Simulation summary

Compound  Symmetry  System  Functional  Remark  Result
ZnMgSe₂  Pmn2₁  (100) facet, film 4.1 angstroms in thickness  HSE06  -  ionization potential (IP) 6.77 eV
Ir₃RuCa₂Si₄  P4̄m2  Y dopant on a Ca site, site fraction 1/8  HSE06  -  density of states N(E) averaged over approximately E_F ± 0.4 eV 0.333 states/eV per atom
Zn₅Ag₂Au₅  C2/m  Pd dopant on an Au site (next to 4 Ag, 2 Au and 6 Zn), site fraction 1/15  r2SCAN  -  cell length a 11.88 Å; unit-cell edge length b 3.870 Å; c-axis lattice parameter 9.310 Å; average bond length at the dopant site (12 nearest neighbors) 2.789 Å; relative change in volume per atom -0.529 %
MnAl2  Fddd  (010) surface, 3.9 Å film  HSE06  -  calculated bandgap 0.00 eV
V3Al  Cmmm  (010) surface, 8.5 Å film  WC  doubtful: it includes the strain energy of another functional's geometry  surface formation energy 2.08 J/m²
Al₃InP₃As  Cm  neutral missing In atom, calculated in a cell of 48 atoms  r2SCAN  -  avg. 1NN radial relaxation around the defect (+ outward, − inward) -0.067 Å; maximum host-atom displacement 0.235 Å
KC₂N₂I  C2/m  -  r2SCAN  -  cell length a 7.392 Å; unit-cell edge length b 4.530 Å; c-axis lattice parameter 9.042 Å
V6Pb2O  P-3m1  -  SCAN  -  density of states N(E) averaged over approximately E_F ± 0.4 eV 0.660 states/eV per atom